{"formula": "shorted metal-ferroelectric-metal structure of Pca2_1 HfO2(001) with Mo(110) as top and bottom electrodes", "case": "8 cation planes thick, bcc Mo strained to fit the film, abrupt single-domain model, polarization counted from cubic fluorite, with 1 O added for each outermost cation at its top interface, polarized toward the top interface", "xc": "LDA on r2SCAN+rVV10 geometries", "remark": "not checked against measurements; an energy is sensitive to the k-mesh; includes any change in the interface's reconstruction", "relative formation energy ΔE_f (stoichiometric interface as zero, O2 reservoir at 0 K, uncorrected) [eV per O added]": -4.53}
{"formula": "slab of Pca2_1 Hf0.5Zr0.5O2(111) in contact on both sides with the (111) surface of short-circuited rhodium electrodes", "case": "6 cation planes thick, ordered alloy, fcc Rh strained to fit the film, abrupt single-domain model, polarization counted from cubic fluorite, with 1 O added for each outermost cation at its top interface, polarized toward the top interface", "xc": "r2SCAN+rVV10", "remark": "not checked against measurements; includes any change in the interface's reconstruction", "relative formation energy ΔE_f (stoichiometric interface as zero, O2 reservoir at 0 K, uncorrected) [eV per O added]": -1.96}